Simulation summary

compound; space group; system; method; remark; result
Sr2Cu2TeO6Br2; P21/c; -; r²SCAN; -; "root-mean-square displacement of Sr along one axis at 298 K 0.115 Å; root-mean-square displacement of Cu along one axis at 298 K 0.085 Å; root-mean-square displacement of Te along one axis at 298 K 0.070 Å; root-mean-square displacement of Br along one axis at 298 K 0.135 Å; root-mean-square displacement of O along one axis at 298 K 0.090 Å"
Ba2TbNbO6; I4/m; at T = 300 K; r²SCAN; -; "Λ_median of heat-carrying phonons 1.4 nm; median heat-carrier speed 2.1 km s⁻¹; median τ_ph (heat carriers) 0.66 ps"
InGa3N4; Cm; XPS Ga 2p3/2 signal; HSE06; -; binding energy with respect to the top of the valence band 1112.57 eV
stannite copper zinc germanium sulfide; -; n-type carriers; r²SCAN + spin-orbit coupling; The undoped crystal's own electrons and holes change the coefficient by 10 μV/K or more up to 10¹⁸ per cm³ at 900 K, and the second set's often at heavier doping and lower temperature too. Those values hang on the gap, and on giving electrons and holes the same relaxation time. r2SCAN usually makes a gap too narrow. HSE06 gives these bands a gap of 1.64 eV; "peak relaxation-time-normalized power factor at 300 K 4.9 ×10¹⁰ W/(m K² s); peak relaxation-time-normalized power factor at 600 K 15 ×10¹⁰ W/(m K² s); peak relaxation-time-normalized power factor at 900 K 28 ×10¹⁰ W/(m K² s)"